Calculations on the aqueous cleavage of the B-N bond of B(OH)2-NHB(NH2)2 (a cluster model of boron nitride) by acid hydrolysis with H3O⁺ (3 further explicit waters, etchant at 1 mol/L, associative path) with DLPNO-CCSD(T)/CBS//B3LYP-D4 plus ωB97M-V/SMD solvation (remark: this method missed its lab check) yield an overall free-energy barrier ΔG‡ (25 °C, largest climb from the reactants or any earlier minimum) of 48.6 kJ mol⁻¹ and a log10(k_Eyring/s⁻¹) per bond at 25 °C with 1 mol/L etchant of 4.3. Calculations on the aqueous cleavage of the Sn-O bond of Sn(OH)3-OSi(OH)3 (a cluster model of a silicate of Sn) by acid hydrolysis with H3O⁺ (hydrolysis reaction, 3 additional explicit waters, etchant concentration 1 mol/L) with PBE0-D3(BJ)/SMD//B3LYP-D4 (remark: this method missed its lab check; the metal has fewer neighbors than in many solids, so may react far more easily than its film; the metal may hold too few waters; ωB97M-V's barriers on metals are below measured ones; forms with a further bridge, which can be much lower, were left out) yield an overall free-energy barrier ΔG‡ (25 °C, largest climb from the reactants or any earlier minimum) of 39.6 kJ mol⁻¹ and a log10(k_Eyring/s⁻¹) per bond at 25 °C with 1 mol/L etchant of 5.8. Calculations on Sr:ZrO2 in the antipolar Pbca phase, 3.12 cation% Sr, with compensating V_O on 1.56% of O sites (in-plane cell vectors of the polar phase's (001) plane scaled by -3% biaxial strain, own orientation of lowest energy, one special quasi-random Zr31SrO63 cell) with DFT (LDA) (remark: not checked against measurements) yield a pseudocubic short-axis length of 4.871 Å, a middle pseudocubic lattice parameter of 5.066 Å and a length of the longest pseudocubic cell edge of 5.271 Å. With r²SCAN+rVV10, we obtain for one Kr atom in F-doped silicon oxide (SiOF) with 7 at.% F (amorphous Si36F8O68 model) (at rest in the deepest energy well of a single cell, centered 2.99 Å from the closest atom of the undisturbed matrix, with a closest contact of 3.12 Å between Kr and F) (remark: the glass is a bond-switching model) a net charge on the Kr atom by Bader partitioning of 0.02 e, a maximum atomic displacement of the glass of 0.14 Å and a deformation energy of the glass of 0.02 eV. Calculations on gaseous WCp⁺ (quintet, cation of: (cyclopentadienyl)tungsten) with ωB97X-D3(BJ) (remark: a ground state's spin is unsure; the ion may have a lower form) yield a zero-point energy E_ZP of 2.291 eV. With scalar-relativistic ωB97M-V, we obtain for the Rh + Pb system (two neutral atoms in free space) (lowest-energy state found, with respect to the isolated atoms) (remark: not checked against measurements; lacks spin-orbit coupling, which matters here) a V(r = 1.8 Å) of 6.668 eV, a V(r = 2 Å) of 0.631 eV, a V(r = 2.2 Å) of -1.539 eV and a V(r = 2.4 Å) of -2.205 eV. Calculations on non-crystalline Sn-Zn oxide with Sn and Zn in a 1:2 molar ratio with DFT (r2SCAN) (remark: a learned potential made the glass; not checked against measurements) yield a fraction of Zn atoms with coordination number 3 of 4 %, a fraction of Zn atoms with coordination number 4 of 69 %, a fraction of Zn atoms with coordination number 5 of 27 % and a fraction of Zn atoms with coordination number 6 of 0 %. With r²SCAN with HSE06 band edges, we obtain for W_Dy in cubic Dy2O3 (site 8a, first coordination shell 6 × O, average site–O distance 2.28 Å) a ZPL (h⁺ capture at q = +2) of 2.74 eV, a reorganization energy for hole capture by the q = +2 defect of 1.06 eV, an average phonon energy ⟨ħω⟩ for hole trapping at a defect of charge +2 of 72 meV, a Huang–Rhys factor (lower bound) for hole capture in the +2 charge state of 14.7, a classical activation barrier to radiationless hole capture at a centre of charge +2 of 0.67 eV and an emission FWHM at 300 K for hole capture in charge state +2 of 0.69 eV.